MnCr2S4 (C2/m) | r2SCAN | electron effective mass along a: 3.2 mₑ | effective electron mass in the b direction: 3.5 mₑ | out-of-plane (⊥ ab) electron effective mass m*: 5.3 mₑ